Computed values

monoclinic MoSeTe in Pm by rVV10 (remark: without LO-TO splitting) → highest-frequency Γ mode without LO–TO splitting 300 1/cm
tetragonal Zn<sub>2</sub>MgBeS<sub>4</sub> in P-42m, (100) plane strained biaxially by -1.5% by AM05 → mean atomic volume 18 Å³ per atom
tetragonal SrC<sub>2</sub> in P4<sub>2</sub>/mnm by HSE06 hybrid DFT → calculated lowest direct bandgap 3.642 eV
orthorhombic Al<sub>2</sub>CuIr in Cmme by HISS → mean atomic volume 13 Å³ per atom
rhombohedral SnPd<sub>2</sub>Ca in R-3m by r2SCAN meta-GGA → density of states within about 0.2 eV of the Fermi energy 0.476 states/eV per atom, ⟨v<sub>F</sub>⟩ 7.441 10⁵ m/s
monoclinic AlBN<sub>2</sub> in Cm, (010) plane strained biaxially by +1% by DFT-LDA → energy relative to the unstrained structure 2.512 meV per atom, mean biaxial stress (tension positive) 4.723 GPa
tetragonal YSbV<sub>2</sub>O<sub>8</sub> in I-4m2 by rev-vdW-DF2+U → hole effective mass (harmonic mean over directions) 1.617 m_e
rhombohedral WSTe in R3m, 1.5 GPa by MACE-MPA-0+D3(BJ) (machine-learned potential) → mean atomic volume 21 Å³ per atom
Ba2Sr2AsSe2I in P2/m by DFT (PBEsol) → E<sub>f</sub> -1.7 eV per atom
orthorhombic NbAlO<sub>4</sub> in Cmmm, (100) plane strained biaxially by +2% by TM → calculated lowest direct bandgap 1.543 eV
orthorhombic SnHgCd<sub>2</sub>S<sub>4</sub> in Pmm2, using the Cd<sub>2</sub>HgZnS<sub>4</sub> cell parameters by HSE06 hybrid DFT → calculated energy gap 1.4 eV
SrCa3Te3S in Amm2 by vdW-DF-cx → calculated energy gap 1.4 eV
trigonal Pt<sub>2</sub>HfSe<sub>3</sub>Te<sub>3</sub> in P3m1 by DFT-LDA → density of states within about 0.2 eV of the Fermi energy 0.280 states/eV per atom
tetragonal Al<sub>3</sub>Rh<sub>4</sub>Ti in P4/mmm by DFT (PBEsol) → density of states within about 0.2 eV of the Fermi energy 0.526 states/eV per atom, G<sub>H</sub> 68.25 GPa, Hill-averaged Young's modulus 185.0 GPa, stiffness matrix element C11 339.3 GPa, stiffness matrix element C12 121.4 GPa, stiffness matrix element C13 181.4 GPa
rhombohedral Al<sub>3</sub>Ga<sub>4</sub>InP<sub>8</sub> in R3m by DFT (PBEsol) → mean atomic volume 21 Å³ per atom
tetragonal AuIrBa<sub>2</sub>N in P4/mmm by r²SCAN+rVV10 → E<sub>f</sub> -0.8 eV per atom
hexagonal ScCaS<sub>2</sub> in P6<sub>3</sub>/mmc by MS2 (remark: doubtful: it includes the strain energy of another functional's geometry) → E<sub>f</sub> -2.1 eV per atom
tetragonal TaScMg in I4mm, using the MgScZr cell parameters by DFT (PBEsol) → basal-plane ρλ 11.91 10⁻¹⁶ Ω m², ρ × λ parallel to the c axis 61.38 10⁻¹⁶ Ω m²
trigonal Ti<sub>3</sub>S<sub>2</sub>Se<sub>4</sub> in P3m1, (0001) plane strained biaxially by -0.5% by BEEF-vdW → density of states within about 0.2 eV of the Fermi energy 0.295 states/eV per atom, energy relative to the unstrained structure 0.615 meV per atom, mean biaxial stress (tension positive) -0.610 GPa
rhombohedral ScCdAsS in R3m by PET-MAD-S 1.6 (machine-learned potential) (remark: without LO-TO splitting) → highest-frequency Γ mode without LO–TO splitting 340 1/cm
rhombohedral Ge<sub>2</sub>Si<sub>2</sub>C in R3m, (0001) plane strained biaxially by +1.2% by r2SCAN meta-GGA → strain along the (0001) plane normal -0.436 %
tetragonal Zn<sub>2</sub>Sr<sub>3</sub>Ba in P4mm, +2% axial strain along [001] at fixed cross-section by HSE06 hybrid DFT → wavenumber of the lowest-lying optical phonon at the Brillouin zone centre (negative if imaginary) 28.33 1/cm
tetragonal Zn<sub>2</sub>Nb<sub>3</sub> in I4/mmm by MACE-MPA-0 (machine-learned potential) → G<sub>H</sub> 34.47 GPa, Hill-averaged Young's modulus 94.91 GPa, stiffness matrix element C11 180.3 GPa, stiffness matrix element C12 112.8 GPa, stiffness matrix element C13 90.36 GPa, stiffness matrix element C33 206.9 GPa
Ti4W in I4/m by optB88-vdW → mean atomic volume 17 Å³ per atom